DFT results

Task: estimate the r2SCAN+rVV10 result for the reaction Si-N + NH3 → Si-NH2 + H-N of one molecule with one Si-N bond in SiN:H (amorphous, H content 20 at.%, model Si44N62H26) (single representative site, initially r(Si–N) = 1.72 Å, 4 N on the attacked Si, 3 Si on the leaving N, angles to the bond 123°/147°, final state (FS)) (remark: the glass is a bond-switching model; other bonds change too; the attacked bond doesn't fully break).
Answer: Si(attacked)–N(leaving) distance 1.86 angstrom, interatomic distance from the attacked Si center to the N of the reacting molecule 1.97 angstrom, distance between the N of the molecule and the transferred H 2.44 angstrom and distance between the leaving N and the transferred H 1.04 angstrom

Q: What does r2SCAN+rVV10 give for the reaction Si-N + CH3OH → Si-OCH3 + H-N of one molecule with one Si-N bond in amorphous hydrogenated silicon carbonitride (a-SiCN:H) containing 39 at.% hydrogen (Si36N22C28H54 model) (at one 1.75 Å bond picked for a low transition state, with the attacked Si bonded to 1 H and 3 N, and the leaving N to 3 Si at angles of 113° and 122° to the bond, in the product) (remark: the glass is a bond-switching model)?
A: The Si(attacked)–N(leaving) distance is 3.30 angstrom, the interatomic distance from the attacked Si center to the O of the reacting molecule is 1.64 angstrom, the distance between the O of the molecule and the transferred H is 1.93 angstrom and the distance between the leaving N and the transferred H is 1.02 angstrom.